Computed values

LaAlH6 (space group Fm-3m, cubic) / HSE06 / formation energy: -0.14 eV per atom
CsKRbBiF6 (space group R3) / PBEsol / formation energy: -2.66 eV per atom
CaZrIr2 (space group P4/mmm, tetragonal) / r2SCAN / formation energy: -0.71 eV per atom
Y2ScRh3Ni6 (space group C2/m, monoclinic) / r2SCAN / formation energy: -0.36 eV per atom
HfWSSe3 (space group P3m1) / rev-vdW-DF2 / formation energy: -0.91 eV per atom
HfZr3Ga4Sb4 (space group I4mm) / r2SCAN-L / formation energy: -0.44 eV per atom
Ga2AlPSb2 (space group Imm2, orthorhombic) / LAK (remark: doubtful: it includes the strain energy of another functional's geometry) / formation energy: -0.35 eV per atom
BaCu3O4 (space group Cmmm, orthorhombic) / LDA (remark: doubtful: it includes the strain energy of another functional's geometry) / formation energy: -1.37 eV per atom